{"compound": "hydrolysis of the Si–N bond in the silicon nitride cluster model Si(NHSiH3)2(NH2)-NH2 by water in aqueous solution", "system": "3 further explicit waters, in pure water, associative path", "method": "PBE0-D3(BJ)/SMD//B3LYP-D4", "remark": "this method missed its lab check", "G_rel of the reactant complex (RC) at 25 °C, with the infinitely separated reactants set to zero [kJ/mol]": 7.4, "Gibbs free energy of the first transition state (Si-O bond formation) relative to the separated reactants at 25 °C [kJ/mol]": 74.7, "ΔG of the adduct intermediate with respect to the separate reactants at 25 °C [kJ/mol]": -7.7, "ΔG_TS2 relative to the free reactants (Si-N breaking, T = 25 °C) [kJ/mol]": -2.5, "free energy of the product complex with respect to the isolated reactants at 25 °C [kJ/mol]": -42.7}
{"compound": "Al–O bond cleavage in AlF2(H2O)-OAl(OH)2(H2O) (a cluster model of Al2O3) by HF in aqueous solution", "system": "3 further explicit waters, etchant at 1 mol/L, a path on which the metal first binds the new group", "method": "ωB97M-V/C-PCM//B3LYP-D4", "remark": "this method missed its lab check; includes the metal's uptake of water; the metal may hold too few waters; forms with a further bridge, which can be much lower, were left out", "G_rel of the reactant complex (RC) at 25 °C, with the infinitely separated reactants set to zero [kJ/mol]": -24.8, "Gibbs energy of activation for TS1 measured from the separated reactants (Al-F formation and H transfer, 25 °C) [kJ/mol]": -10.6, "ΔG(separated reactants → intermediate) at 25 °C, with the bond still intact and a new ligand other than water on the metal [kJ/mol]": -39.7, "ΔG_TS2 relative to the free reactants (Al-O breaking, T = 25 °C) [kJ/mol]": -19.9, "free energy of the product complex with respect to the isolated reactants at 25 °C [kJ/mol]": -35.3}
{"compound": "aqueous scission of the scandium–oxygen bond in Sc(OH)2(H2O)-OSc(OH)2(H2O) (a molecular model for Sc2O3) by HF in the presence of H3O⁺", "system": "3 further explicit waters, etchant at 1 mol/L, its parts already together, a path on which the metal first binds the new group", "method": "PBE0-D3(BJ)/SMD//B3LYP-D4", "remark": "this method missed its lab check; includes the metal's uptake of water; the metal may hold too few waters; forms with a further bridge, which can be much lower, were left out", "G_rel of the reactant complex (RC) at 25 °C, with the infinitely separated reactants set to zero [kJ/mol]": -125.8, "Gibbs free energy of the first transition state (Sc-F bond formation) relative to the separated reactants at 25 °C [kJ/mol]": -91.8, "ΔG(separated reactants → intermediate) at 25 °C, with the bond still intact and a new ligand other than water on the metal [kJ/mol]": -161.8, "ΔG_TS2 relative to the free reactants (Sc-O breaking, T = 25 °C) [kJ/mol]": -112.2, "free energy of the product complex with respect to the isolated reactants at 25 °C [kJ/mol]": -127.6}
{"compound": "GeH(GeH3)F-GeH3 + H2O2 reaction in water (Ge–Ge bond oxidation, Ge cluster model)", "system": "3 further explicit waters, etchant at 1 mol/L, multistep oxidation", "method": "r2SCAN-D4/SMD//B3LYP-D4", "remark": "this method missed its lab check", "G_rel of the reactant complex (RC) at 25 °C, with the infinitely separated reactants set to zero [kJ/mol]": 22.7, "ΔG of the adduct intermediate with respect to the separate reactants at 25 °C [kJ/mol]": 56.4, "Gibbs energy of the second transition state relative to the separated reactants (2 Ge-O bonds form, Ge-Ge breaks and O-O breaks, 25 °C) [kJ/mol]": 86.0, "free energy of the product complex with respect to the isolated reactants at 25 °C [kJ/mol]": -346.8}
{"compound": "the aqueous cleavage of the Si-N bond of Si(NH2)F2-NH2 (a cluster model of silicon nitride) by acid hydrolysis with H3O⁺", "system": "3 further explicit waters, etchant at 1 mol/L, associative path", "method": "ωB97M-V/C-PCM//B3LYP-D4", "remark": "this method missed its lab check", "G_rel of the reactant complex (RC) at 25 °C, with the infinitely separated reactants set to zero [kJ/mol]": 25.9, "Gibbs free energy of the first intermediate (adduct) relative to the separated reactants at 25 °C [kJ/mol]": -20.8, "ΔG of TS2 vs. separated reactants (H transfer, 25 °C) [kJ/mol]": -13.6, "ΔG of the second intermediate vs. separated reactants (adduct, 25 °C) [kJ/mol]": -21.2, "relative free energy ΔG of the adduct INT3 at 25 °C with the separated reactants as reference [kJ/mol]": -21.5, "free energy of the adduct INT4 relative to the isolated reactants at 25 °C [kJ/mol]": -75.7}
{"compound": "cleavage of the Si–C bond in Si(OSiH3)3-CH3, a molecular model of low-k organosilicate glass, by the HF2⁻ ion in water", "system": "3 further explicit waters, etchant at 1 mol/L, associative path", "method": "LC-ωPBE-D3(BJ)/SMD//B3LYP-D4", "remark": "this method missed its lab check", "G_rel of the reactant complex (RC) at 25 °C, with the infinitely separated reactants set to zero [kJ/mol]": 35.1, "Gibbs free energy of the first transition state (Si-F bond formation) relative to the separated reactants at 25 °C [kJ/mol]": 71.0, "ΔG of the adduct intermediate with respect to the separate reactants at 25 °C [kJ/mol]": 59.7, "Gibbs free energy of TS2 (Si–C bond cleavage with H transfer) relative to the separated reactants at 25 °C [kJ/mol]": 167.6, "free energy of the product complex with respect to the isolated reactants at 25 °C [kJ/mol]": -72.7}
{"compound": "aqueous Ge–Ge bond scission in the Ge model cluster Ge(GeH3)(OH)2–GeH3 by H3PO4", "system": "3 further explicit waters, etchant at 1 mol/L, associative path", "method": "LC-ωPBE-D3(BJ)/SMD//B3LYP-D4", "remark": "this method missed its lab check", "G_rel of the reactant complex (RC) at 25 °C, with the infinitely separated reactants set to zero [kJ/mol]": 7.3, "Gibbs energy of activation for TS1 measured from the separated reactants (Ge-O formation and H transfer, 25 °C) [kJ/mol]": 127.7, "Gibbs free energy of the first intermediate (adduct) relative to the separated reactants at 25 °C [kJ/mol]": 105.7, "Gibbs energy change from the separated reactants to transition state 2 (Ge–Ge bond scission) at 25 °C [kJ/mol]": 156.0, "ΔG of the second intermediate vs. separated reactants (bond broken, new group bound to the center, 25 °C) [kJ/mol]": 134.1, "free energy of the product complex with respect to the isolated reactants at 25 °C [kJ/mol]": -3.0}
{"compound": "aqueous-phase attack of the NH2O⁻ ion that cleaves the Si–N bond of Si(NH2)2(OH)-NHSiH3 (a cluster representing silicon nitride)", "system": "3 further explicit waters, etchant at 1 mol/L, associative path", "method": "ωB97M-V/SMD//B3LYP-D4", "remark": "this method missed its lab check", "G_rel of the reactant complex (RC) at 25 °C, with the infinitely separated reactants set to zero [kJ/mol]": -10.8, "Gibbs free energy of the first transition state (Si-O bond formation) relative to the separated reactants at 25 °C [kJ/mol]": 35.3, "Gibbs free energy of the first intermediate (adduct) relative to the separated reactants at 25 °C [kJ/mol]": 11.8, "ΔG of TS2 vs. separated reactants (H transfer, 25 °C) [kJ/mol]": 49.1, "ΔG of the second intermediate vs. separated reactants (adduct, 25 °C) [kJ/mol]": 45.7, "free energy of the product complex with respect to the isolated reactants at 25 °C [kJ/mol]": -25.0}
{"compound": "aqueous oxidation of the Si-H bond of Si(NH2)3-H (a cluster model of hydrogen-rich nitride or polysilazane) by HO2⁻", "system": "3 further explicit waters, etchant at 1 mol/L, multistep oxidation", "method": "ωB97M-V/SMD//B3LYP-D4", "remark": "this method missed its lab check", "G_rel of the reactant complex (RC) at 25 °C, with the infinitely separated reactants set to zero [kJ/mol]": 17.0, "Gibbs free energy of the first transition state (Si-O bond formation) relative to the separated reactants at 25 °C [kJ/mol]": 39.2, "ΔG of the adduct intermediate with respect to the separate reactants at 25 °C [kJ/mol]": 23.4, "free energy of the product complex with respect to the isolated reactants at 25 °C [kJ/mol]": -435.2}
{"compound": "breaking of the silicon-silicon bond in Si(SiH3)(OH)F-SiH3 (a molecular model of silicon) by liquid water", "system": "3 further explicit waters, in pure water, associative path", "method": "LC-ωPBE-D3(BJ)/SMD//B3LYP-D4", "remark": "this method missed its lab check", "G_rel of the reactant complex (RC) at 25 °C, with the infinitely separated reactants set to zero [kJ/mol]": 11.0, "Gibbs free energy of the first transition state (Si-O bond formation and 2 H transfers) relative to the separated reactants at 25 °C [kJ/mol]": 56.8, "ΔG of the adduct intermediate with respect to the separate reactants at 25 °C [kJ/mol]": 57.6, "G_rel of TS2 (Si–Si scission + 3 H transfers, 25 °C, zero at isolated reactants) [kJ/mol]": 94.9, "free energy of the product complex with respect to the isolated reactants at 25 °C [kJ/mol]": -99.9}
{"compound": "the aqueous oxidation of the Ge-Ge bond of Ge(SiH3)2(OH)-GeH3 (a cluster model of SiGe) by H2O2", "system": "3 further explicit waters, etchant at 1 mol/L, one-step oxidation", "method": "ωB97M-V/C-PCM//B3LYP-D4", "remark": "this method missed its lab check", "G_rel of the reactant complex (RC) at 25 °C, with the infinitely separated reactants set to zero [kJ/mol]": 22.2, "free energy of the product complex with respect to the isolated reactants at 25 °C [kJ/mol]": -343.4}
{"compound": "aqueous-phase Ge-H cleavage reaction between HF and the Ge(GeH3)2(SiH3)-H cluster representing SiGe", "system": "3 further explicit waters, etchant at 1 mol/L, direct path with no adduct", "method": "r2SCAN-D4/SMD//B3LYP-D4", "remark": "this method missed its lab check", "G_rel of the reactant complex (RC) at 25 °C, with the infinitely separated reactants set to zero [kJ/mol]": 27.9, "Gibbs energy of the activated complex minus that of the isolated reactants at 25 °C (Ge–F formation and Ge–H rupture with transfer of hydrogen) [kJ/mol]": 133.2, "free energy of the product complex with respect to the isolated reactants at 25 °C [kJ/mol]": 24.9}
{"compound": "aqueous cleavage of the Hf-O bond of Hf(OH)3-OZr(OH)3 (a cluster model of doped or mixed HfO2) by H2O2 (keeping its O-O bond)", "system": "3 further explicit waters, etchant at 1 mol/L, a path on which the metal first binds the new group", "method": "LC-ωPBE-D3(BJ)/SMD//B3LYP-D4", "remark": "this method missed its lab check; includes the metal's uptake of water; the metal may hold too few waters; forms with a further bridge, which can be much lower, were left out", "G_rel of the reactant complex (RC) at 25 °C, with the infinitely separated reactants set to zero [kJ/mol]": -39.4, "Gibbs free energy of the first transition state (Hf-O bond formation) relative to the separated reactants at 25 °C [kJ/mol]": -31.6, "Gibbs free energy at 25 °C of intermediate Int1 (after the metal binds a new ligand other than water, before bond cleavage) referenced to the infinitely separated reactants [kJ/mol]": -62.7, "ΔG of TS2 vs. separated reactants (H transfer, 25 °C) [kJ/mol]": -64.3, "G(INT2) − G(separated reactants) at 25 °C (bond intact, new non-aqua ligand on the metal) [kJ/mol]": -65.1, "ΔG(separated reactants → TS3, 25 °C) for Hf–O formation coupled with 2 H transfers [kJ/mol]": -52.4}
{"compound": "aqueous oxidation of the Si-Si bond of Si(GeH3)2(OH)-SiH3 (a cluster model of SiGe) by HO2⁻", "system": "3 further explicit waters, etchant at 1 mol/L, multistep oxidation", "method": "ωB97M-V/SMD//B3LYP-D4", "remark": "this method missed its lab check", "G_rel of the reactant complex (RC) at 25 °C, with the infinitely separated reactants set to zero [kJ/mol]": -16.1, "Gibbs free energy of the first transition state (Si-O bond formation) relative to the separated reactants at 25 °C [kJ/mol]": 19.0, "ΔG of the adduct intermediate with respect to the separate reactants at 25 °C [kJ/mol]": -2.7, "TS2 free energy at 25 °C referenced to infinitely separated reactants (Si-O bond making, Si-Si and O-O bond breaking, 2 H transfers) [kJ/mol]": 28.7, "free energy of the product complex with respect to the isolated reactants at 25 °C [kJ/mol]": -535.1}
{"compound": "the aqueous oxidation of the Si-Si bond of Si(OH)3-SiH2BH3⁻ (a cluster model of boron-doped silicon) by peracetic acid", "system": "3 further explicit waters, etchant at 1 mol/L, one-step oxidation", "method": "PBE0-D3(BJ)/SMD//B3LYP-D4", "remark": "this method missed its lab check", "G_rel of the reactant complex (RC) at 25 °C, with the infinitely separated reactants set to zero [kJ/mol]": 11.3, "Gibbs energy of the transition state relative to the separated reactants (2 Si-O bonds form, Si-Si breaks, O-O breaks and 2 H transfers, 25 °C) [kJ/mol]": 79.8, "free energy of the product complex with respect to the isolated reactants at 25 °C [kJ/mol]": -520.2}
{"compound": "aqueous Si–N cleavage of the Si(NH2)3-N(SiH3)2 cluster model of SiN_x with water as the reactant and NH3 as the promoter", "system": "3 further explicit waters, etchant at 1 mol/L, associative path", "method": "r2SCAN-D4/SMD//B3LYP-D4", "remark": "this method missed its lab check", "G_rel of the reactant complex (RC) at 25 °C, with the infinitely separated reactants set to zero [kJ/mol]": 15.7, "Gibbs energy of activation for TS1 measured from the separated reactants (Si-O formation and H transfer, 25 °C) [kJ/mol]": 51.5, "Gibbs free energy of the first intermediate (adduct) relative to the separated reactants at 25 °C [kJ/mol]": 51.5, "ΔG of TS2 vs. separated reactants (H transfer, 25 °C) [kJ/mol]": 48.7, "ΔG of the second intermediate vs. separated reactants (adduct, 25 °C) [kJ/mol]": 3.7, "relative free energy ΔG of the adduct INT3 at 25 °C with the separated reactants as reference [kJ/mol]": 27.2}
{"compound": "aqueous Si-N scission of Si(OH)3-NH2 (SiN cluster model) by 2 HF", "system": "3 further explicit waters, etchant at 1 mol/L, its parts already together, associative path", "method": "ωB97M-V/SMD//B3LYP-D4", "remark": "this method missed its lab check", "G_rel of the reactant complex (RC) at 25 °C, with the infinitely separated reactants set to zero [kJ/mol]": -8.5, "Gibbs energy of activation for TS1 measured from the separated reactants (Si-F formation and H transfer, 25 °C) [kJ/mol]": -3.8, "ΔG of the adduct intermediate with respect to the separate reactants at 25 °C [kJ/mol]": -45.0, "ΔG_TS2 relative to the free reactants (Si-N breaking, T = 25 °C) [kJ/mol]": -28.8, "free energy of the product complex with respect to the isolated reactants at 25 °C [kJ/mol]": -74.8}
{"compound": "Ge(GeH3)3-GeH3 + HO2⁻ reaction (aqueous Ge-Ge oxidation, cluster model of Ge)", "system": "3 further explicit waters, etchant at 1 mol/L, multistep oxidation", "method": "ωB97M-V/C-PCM//B3LYP-D4", "remark": "this method missed its lab check", "G_rel of the reactant complex (RC) at 25 °C, with the infinitely separated reactants set to zero [kJ/mol]": 29.7, "G_rel of the intermediate (bond cleaved without replacement, T = 25 °C, isolated reactants as zero) [kJ/mol]": 50.2, "Gibbs energy of the second transition state relative to the separated reactants (Ge-O forms and O-O breaks, 25 °C) [kJ/mol]": 101.7, "free energy of the product complex with respect to the isolated reactants at 25 °C [kJ/mol]": -310.0}
{"compound": "acidic Ga–N hydrolysis (cluster: Ga(OH)2(H2O)-NH2, model for: GaN, etchant: aq. H3O⁺)", "system": "3 further explicit waters, etchant at 1 mol/L, hydrolysis", "method": "ωB97M-V/C-PCM//B3LYP-D4", "remark": "this method missed its lab check; includes the metal's uptake of water; the metal may hold too few waters", "G_rel of the reactant complex (RC) at 25 °C, with the infinitely separated reactants set to zero [kJ/mol]": -8.8, "Gibbs energy of the transition state relative to the separated reactants (Ga-N breaks and H transfer, 25 °C) [kJ/mol]": 30.1, "free energy of the product complex with respect to the isolated reactants at 25 °C [kJ/mol]": -23.4}
{"compound": "the aqueous cleavage of the Ge-Ge bond of GeH(GeH3)2-GeH3 (a cluster model of germanium) by OH⁻", "system": "3 further explicit waters, etchant at 1 mol/L, direct path with no adduct", "method": "LC-ωPBE-D3(BJ)/SMD//B3LYP-D4", "remark": "this method missed its lab check", "G_rel of the reactant complex (RC) at 25 °C, with the infinitely separated reactants set to zero [kJ/mol]": 29.5, "ΔG(INT) relative to isolated reactants (bond cleaved, new group on central atom, T = 25 °C) [kJ/mol]": 106.6, "ΔG of TS2 vs. separated reactants (H transfer, 25 °C) [kJ/mol]": 125.1, "free energy of the product complex with respect to the isolated reactants at 25 °C [kJ/mol]": 43.4}
{"compound": "aqueous cleavage of the Si-O bond of Si(OPO(OH)2)(OSiH3)2-OSiH3 (a cluster model of SiO2) by HF2⁻", "system": "3 further explicit waters, etchant at 1 mol/L, associative path", "method": "LC-ωPBE-D3(BJ)/SMD//B3LYP-D4", "remark": "this method missed its lab check", "G_rel of the reactant complex (RC) at 25 °C, with the infinitely separated reactants set to zero [kJ/mol]": -13.8, "Gibbs energy of activation for TS1 measured from the separated reactants (Si-F formation and H transfer, 25 °C) [kJ/mol]": 18.3, "Gibbs free energy of the first intermediate (adduct) relative to the separated reactants at 25 °C [kJ/mol]": 9.3, "ΔG(TS2, 2 H transfers) vs. separated reactants at 25 °C [kJ/mol]": 10.8, "ΔG of the second intermediate vs. separated reactants (adduct, 25 °C) [kJ/mol]": 9.5, "G(TS3, Si-O breaking) − ΣG(isolated reactants) at 25 °C [kJ/mol]": 14.6}
{"compound": "the aqueous cleavage of the Si-Sn bond of SiH3-SnH3 (a cluster model of SiGeSn) by water", "system": "3 further explicit waters, in pure water, direct path with no adduct", "method": "LC-ωPBE-D3(BJ)/SMD//B3LYP-D4", "remark": "this method missed its lab check", "G_rel of the reactant complex (RC) at 25 °C, with the infinitely separated reactants set to zero [kJ/mol]": 20.2, "TS1 Gibbs energy at 25 °C referenced to the separated reactants (silicon–oxygen bond formation, silicon–tin bond cleavage and hydrogen transfer) [kJ/mol]": 92.0, "ΔG(INT) relative to isolated reactants (bond cleaved, new group on central atom, T = 25 °C) [kJ/mol]": 81.4, "ΔG(TS2, 2 H transfers) vs. separated reactants at 25 °C [kJ/mol]": 80.5, "free energy of the product complex with respect to the isolated reactants at 25 °C [kJ/mol]": -29.7}
{"compound": "Si–N bond-breaking reaction between HCl and Si(NHSiH3)2(OH)-NHSiH3 (silicon nitride in the cluster approximation) under aqueous conditions", "system": "3 further explicit waters, etchant at 1 mol/L, its parts already together, associative path", "method": "ωB97M-V/C-PCM//B3LYP-D4", "remark": "this method missed its lab check", "G_rel of the reactant complex (RC) at 25 °C, with the infinitely separated reactants set to zero [kJ/mol]": -2.9, "Gibbs free energy of the first transition state (Si-Cl bond formation) relative to the separated reactants at 25 °C [kJ/mol]": 37.6, "ΔG of the adduct intermediate with respect to the separate reactants at 25 °C [kJ/mol]": 38.2, "ΔG_TS2 relative to the free reactants (Si-N breaking, T = 25 °C) [kJ/mol]": 41.4, "free energy of the product complex with respect to the isolated reactants at 25 °C [kJ/mol]": 12.9}
{"compound": "Sn-O bond breaking by H2O, with assistance from NH3, in the water-solvated Sn(OH)3-OSn(OH)3 cluster model of SnO2", "system": "3 further explicit waters, etchant at 1 mol/L, hydrolysis", "method": "LC-ωPBE-D3(BJ)/SMD//B3LYP-D4", "remark": "this method missed its lab check; includes the metal's uptake of water; the metal may hold too few waters; forms with a further bridge, which can be much lower, were left out", "G_rel of the reactant complex (RC) at 25 °C, with the infinitely separated reactants set to zero [kJ/mol]": -97.7, "Gibbs energy of the activated complex for tin–oxygen bond rupture minus that of the isolated reactants at 25 °C [kJ/mol]": -56.4, "free energy of the product complex with respect to the isolated reactants at 25 °C [kJ/mol]": -60.0}